Computed values

r2SCAN gives a substitutional In impurity at the Hg site (In_Hg) (next to 3 S and 1 Se) in monoclinic Hg3S2Se [Cm] (substitution level 1/18) a lattice parameter a of 7.405 Å, a unit cell dimension b of 12.84 Å, a c lattice constant of 6.915 Å, a mean dopant-site bond length (CN = 4) of 2.535 Å and a change in average atomic volume of 0.717 %. r2SCAN+rVV10 predicts that a neutral W-on-Te antisite in WMo2S5Te [P3m1] (36-atom cell, from the pure elements) has a formation energy E_f of 4.43 eV. TASK predicts that rhombohedral Sb2SSe2 [R3m] has a m_e* of 0.24 m0. SOGGA11 predicts that tetragonal magnesium germanide [P4/nmm] has a density of states within about 0.4 eV of the Fermi energy of 0.235 states/eV per atom. HISS gives the (110) surface of ZrRuSb [F-43m] (15.5 Å film) a density of states within about 0.2 eV of the Fermi energy of 0.757 states/eV per atom. r2SCAN gives the (110) surface plane of tetragonal Mg2STe [I-42d] (d_slab = 10.7 Å) a surface formation energy of 0.50 J m⁻². LDA predicts that Mo2SSe2Te [C2/m] (remark: doubtful: it includes the strain energy of another functional's geometry) has a heat of formation of -0.66 eV per atom. PBEsol gives the (100) surface plane of orthorhombic MgHgSe2 (magnesium mercury selenide) [Pna21] (d_slab = 3.7 Å) an E_vac − E_CBM of 3.88 eV. r2SCAN gives the (010) surface plane of orthorhombic RbSr2TaO5 (rubidium strontium tantalum oxide) [Immm] (d_slab = 6.2 Å) an E_vac − E_CBM of 2.13 eV. r2SCAN gives Zn substituting for Ni in BiNiF6 [R-3] (1 in 4) a lattice parameter a of 5.218 Å, a c lattice constant of 14.51 Å, a mean dopant-site bond length (CN = 6) of 2.011 Å and a change in average atomic volume of -1.578 %. HSE06 gives monoclinic Li2Ba2ZrS5 (lithium barium zirconium sulfide) [C2/m] a shortest interatomic distance of 2.353 Å. PBEsol gives the (10-10) surface of YScPt [P-62m] (6.1 Å film) a density of states within about 0.2 eV of the Fermi energy of 1.591 states/eV per atom. HSE03 gives hexagonal Ti2GaN (titanium gallium nitride) [P63/mmc] a density of states within about 0.4 eV of the Fermi energy of 0.341 states/eV per atom. SevenNet-0 (machine-learned potential) gives rhombohedral intermetallic Co3PtPd [R3m] a stiffness matrix element C44 of 50.67 GPa, a ν (Hill average) of 0.338, a polycrystalline P-wave velocity of 4.555 km/s, a transverse sound velocity v_t of the polycrystalline aggregate of 2.255 km/s and an elastic-constant Debye temperature T_D of 319.7 K. r2SCAN predicts that Sc2AgGa [P4/mmm] has a lattice parameter a of 3.330 Å and a c lattice constant of 6.968 Å. r2SCAN gives a thin (101)-oriented layer of intermetallic Ag2In (approx. thickness: 8 Å, orientation: {610} (parent cubic basis), substitution: Bi for outermost In) a WF of 4.23 eV. r2SCAN predicts that a neutral N vacancy (V_N) (next to 3 Ge) in orthorhombic Zr2Ge3SiN8 [Imm2] (28-site supercell) has an average outward relaxation of the first-neighbor shell around the defect of 0.083 Å and a maximum displacement of a host atom from its unrelaxed position of 0.282 Å. r2SCAN predicts that a substitutional Ni impurity at the Rh site (Ni_Rh) in rhombohedral Rh3Se8 (rhodium selenide) [R-3] (substitution level 1/9) has a density of states within about 0.4 eV of the Fermi energy of 0.259 states/eV per atom, a degree of spin polarisation around E_F of -8.57 %, a total magnetic moment per cell of 1.674 μB and a largest local magnetic moment (spin contribution) of 1.121 μB. vdW-DF2 gives the (110) surface plane of tetragonal SrGaN (strontium gallium nitride) [P4/nmm] (d_slab = 10.7 Å) a WF of 3.24 eV. PBEsol predicts that rhombohedral intermetallic La4In3 [R-3] has a stiffness matrix element C33 of 95.64 GPa, a stiffness matrix element C44 of 12.93 GPa, a ν (Hill average) of 0.338, a polycrystalline P-wave velocity of 3.194 km/s, a transverse sound velocity v_t of the polycrystalline aggregate of 1.580 km/s and an elastic-constant Debye temperature T_D of 170.6 K. PBEsol gives C substituting for P (site 3 of 3) in InAl4P3Sb2 [Cm] (1 in 9) a calculated width of the largest electronic gap close to E_F of 0.391 eV and a calculated energy gap between occupied and unoccupied states of 0.000 eV. r2SCAN predicts that a substitutional Ru impurity at the Mg site (Ru_Mg) in hexagonal MgMoN2 (magnesium molybdenum nitride) [P63/mmc] (substitution level 1/8) has a calculated width of the largest electronic gap close to E_F of 0.593 eV and a calculated energy gap between occupied and unoccupied states of 0.593 eV. PBEsol gives the (11-20) surface plane of hexagonal intermetallic Co3Al [P-6m2] (d_slab = 6.4 Å) a magnetic moment of 1.11 Bohr magnetons per atom. PBEsol gives Fe substituting for Cu (site 1 of 2) in Ag3Cu4 [R3] (1 in 16) a density of states within about 0.4 eV of the Fermi energy of 0.357 states/eV per atom, a degree of spin polarisation around E_F of -19.46 %, a total magnetic moment per cell of 2.895 μB and a largest local magnetic moment (spin contribution) of 2.889 μB. r2SCAN predicts that a substitutional Pd impurity at the Ir site (Pd_Ir) in orthorhombic intermetallic Nb2Ir2GaBi [Fdd2] (substitution level 1/8) has an energy of substitution of 1.38 eV. r2SCAN predicts that the (0001) surface plane of trigonal intermetallic Pt7Pd2 [P-31m] (d_slab = 20.3 Å) has a WF of 5.75 eV. LDA gives a neutral Ca vacancy (7-fold site) in Ca5Bi3O12 [P-62m] (40-atom cell, from the pure elements) (remark: doubtful: it includes the strain energy of another functional's geometry) a formation energy E_f of 7.60 eV. PBEsol predicts that Co substituting for Ni in HfNiSi2 [P4/nmm] (1 in 8) has an energy of substitution of 0.03 eV. r2SCAN predicts that a substitutional Sc impurity at the Y site (Sc_Y) in tetragonal intermetallic CaY2Pd [P4/mmm] (substitution level 1/16) has an energy of substitution of 0.18 eV. PBEsol gives Cs2Bi2O5 [P1] a ν (Hill average) of 0.329, a polycrystalline P-wave velocity of 2.504 km/s, a transverse sound velocity v_t of the polycrystalline aggregate of 1.265 km/s and an elastic-constant Debye temperature T_D of 147.8 K. r2SCAN predicts that a sheet of In2SeS has an E_vac − E_CBM of 4.32 eV. rSCAN gives a substitutional Ir impurity at the Co site (Ir_Co) (site 1 of 4) in tetragonal intermetallic Fe6Co4PtNi [P4mm] (25% Ir doping) a density of states within about 0.4 eV of the Fermi energy of 0.667 states/eV per atom, a degree of spin polarisation around E_F of -60.10 %, a total magnetic moment per cell of 26.09 μB and a largest local magnetic moment (spin contribution) of 3.229 μB.